We ran r2SCAN+rVV10 on Cl adatom on F-terminated Si(100)-(2×1) (one F per dimer atom) (coverage 0.85 per nm²) (remark: a bond of the surface opens) and found that its ΔE_vac on adsorption is -0.13 eV and its size of the Hirshfeld-partitioned spin moment on the adsorbed species is 0.09 Bohr magnetons.